## CoCp(CO) adsorbed on Co/Si-terminated CoSi(100)
rev-vdW-DF2 results
remark: some starts fell apart, so it may be short-lived
nearest-neighbour Co_ads–Si_surf distance: 2.20 Å
minimum Co-Co bond length between adsorbate and surface: 2.51 Å
nearest-neighbour C_ads–Co_surf distance: 1.84 Å
longest cobalt-carbon bond length in the adsorbate: 2.13 Å
longest C-C bond length in the adsorbate: 1.45 Å
adsorbate C–O bond length: 1.19 Å